Calculated properties

Calculations on the reaction Ru(Me-amd)2(CO)2* → Ru(Me-amd)(CO)2* + Me-amd* on Ru(10-15) precovered with 5.9 Al per nm² (1.69 nm² cell, Me-amd: N,N'-dimethylacetamidinate) with rev-vdW-DF2 (remark: this method missed its lab check on clean surfaces' barriers; DFT didn't follow the whole path; it binds differently on the clean surface) yield a coverage-induced shift of the transition-state energy from its clean-surface value, both relative to the gas phase of 1.43 eV.

Calculations on a substitutional boron impurity at the silicon site next to a substitutional phosphorus impurity at the silicon site in sinoite (Si$_2$N$_2$O) (charge -1, spin 1/2, about C1 symmetry, nucleus: N with 1 P at 1.73 Å and 2 Si at 1.73 to 1.74 Å, 1.73 Å from the atom with the most spin) with PBEsol on HSE06 geometries (remark: this charge is never the stable one) yield a ¹⁴N Fermi contact hyperfine constant of 47.8 MHz, a nitrogen-14 anisotropic hyperfine parameter (A∥ − a)/2 of 2.59 MHz, an e²Qq/h (¹⁴N) of -2.67 MHz and a net unpaired spin inside the atomic Voronoi polyhedron of 0.073 electrons.

Calculations on pyridine adsorbed on GaN(0001), with three F for every four top Ga atoms (molecularly adsorbed at 0.95 per nm²) with RPBE-D3//r2SCAN+rVV10 (remark: not checked against measurements; the slab has an unscreened polarization field; a bond of the surface opens) yield an adsorption energy (negative if bound) of -1.87 eV.

Calculations on gaseous Mo(N(CH3)2)I3 with ωB97M-V//ωB97X-D3(BJ) (remark: the singlet is spin-contaminated, so the true gap may be twice this) yield a singlet–triplet gap (E$_S$ − E$_T$) of 31.2 kJ mol⁻¹.

With ωB97X-D3(BJ), we obtain for the pre-reaction complex of the gas-phase insertion SiH$_2$I$_2$ + SiHCl → SiH$_2$ClSiHI$_2$ (singlet state) a Si–H separation for the bond that undergoes scission in the reaction of 1.47 Å, a Mayer bond order of the Si–H bond broken in the reaction of 0.94, a Si–Si distance (bond formed in the reaction) of 3.75 Å, a MBO(Si–Si) for the bond made in the reaction of 0.02, a distance between the Si and H atoms that become bonded in the reaction of 3.48 Å and a Mayer bond order (MBO) of the Si–H bond created during the reaction of 0.00.

With TASK on r2SCAN geometries, we obtain for InAs:B (F-43m, N_B = 2.8×10²⁰ cm⁻³, 1.56% of In sites) (periodic doping, neutral charge state, lattice vectors held at pristine r2SCAN+rVV10 values, SOC off) (remark: not checked against measurements) a dopant-induced VB edge shift (host-core reference) of 0.000 eV, a Bloch spectral weight of the VB edge of 98 %, a VBM weight on B of 0.1 %, an E$_C$(doped) − E$_C$(undoped) with the host cores aligned of -0.084 eV, a fraction of spectral weight preserved at the conduction band edge of 96 % and a B character of the CBM of 1.7 %.

With r2SCAN on HSE06 geometries, we obtain for a substitutional nitrogen impurity at the oxygen site next to hydrogen at an interstitial site in ferroelectric orthorhombic HfO$_2$ (charge +1, spin 1/2, on the O site with 3 Hf at a mean 2.10 Å, about C1 symmetry, nucleus: O with 3 Hf at 2.05 to 2.14 Å, 2.88 Å from the atom with the most spin) (remark: this charge is never the stable one; the electron may be partly the host's own) a quadrupolar coupling constant χ of oxygen-17 of 1.19 MHz and a net unpaired spin inside the atomic Voronoi polyhedron of 0.029 electrons.

Calculations on the intermediate in the aqueous cleavage of the Ge-Ge bond of GeH2(GeH3)-GeH3 (a cluster model of germanium) by water (2 further explicit waters, in pure water, direct path with no adduct; at this point: with the bond broken and a new group on the center) with B3LYP-D4/C-PCM yield a Ge–Ge distance to the leaving group of 4.570 Å, a new-bond length d(Ge–O) of 1.866 Å and an angle between the newly formed bond and the leaving-group bond of 50 degrees.

With ωB97M-V/SMD//B3LYP-D4 with no outer waters, we obtain for the complex-formation step [Ga(NO$_3$)$_2$(H$_2$O)$_4$]⁺ + NO$_3$⁻ → [Ga(NO$_3$)$_3$(H$_2$O)$_3$] + H$_2$O in aqueous medium (ligand, in any protonation state: nitrate) (remark: this method missed its lab check; the method's mean absolute error on like measurements is 9.3 log units) a log stability constant (log₁₀ K) at 25 °C of 1.4 and a standard Gibbs free energy of reaction at 25 °C of -8.2 kJ mol⁻¹.

Calculations on C on O's site with added H near the interface of amorphous SiO2 on amorphous InGaZnO4 (2.2 Å into the amorphous InGaZnO4 from interface 2) with r2SCAN meta-GGA (remark: one site in one model; the passivant doesn't stay bonded at the defect; this method missed its lab check) yield an O–H bond length in charge state +7 of 0.986 Å, an O-H stretch harmonic vibrational frequency in the +7 charge state of 3318 cm-1, an O-H stretching-mode wavenumber including anharmonicity, charge state +7 of 3013 cm-1, a harmonic vibrational frequency of the O-D stretch, charge +7 of 2415 cm-1 and an anharmonic O-D stretch wavenumber at charge state +7 of 2255 cm-1.

Calculations on the band of the Si-O stretch of O bonded to Hf and Si (mixed with the symmetric Hf-O stretch of O bonded to Hf and Si; the highest in wavenumber of 3 such; one mode per cell) at the reacting site after the step O-H* + (O)2HfCl2* → (O)3HfCl* + HCl (earlier: HfCl4 binds at O-H and loses Cl as HCl, then the grafted group loses Cl as HCl to another O-H) on amorphous SiO$_2$ surface carrying 4.1 × 10¹⁴ OH/cm² (A$_{cell}$ = 1.5 nm²) with DFT (PBEsol) (remark: not checked against measurements; one small patch, and a learned potential made the glass; the product may have lower forms) yield an absolute IR intensity A per cell (E-field perpendicular to the surface) of 360 km/mol.

Calculations on HfO$_2$ (polar orthorhombic Pca2₁) doped with K on 6.25% of the cation sublattice and charge-balanced by vacancies on 4.69% of O sites (cell and ions relaxed to zero stress, single Hf$_{30}$K$_2$O$_{61}$ SQS cell) with DFT (PBEsol) (remark: not checked against measurements; the polar phase is strongly distorted) yield a theoretical bandgap (counting any defect levels) of 3.80 eV.